Computed values

When CuAu-ordered AlGaN₂ is calculated with PBE (remark: doubtful: it includes the strain energy of another functional's geometry), the energy relative to the Pmn21 phase is 9.81 meV/atom. When rock-salt LaAs (Fm-3m) (+1% uniaxial strain along [111]) is calculated with PBEsol, the lowest Γ-point phonon frequency excluding acoustic modes (imaginary reported as negative) is 127.6 cm-1. We ran PBE on Al₂PAs (R3m) and found that its effective mass of electrons is 0.33 m0. We ran HSE06@PBE on In4P3As (Cm) and found that its theoretical smallest direct gap is 1.020 eV.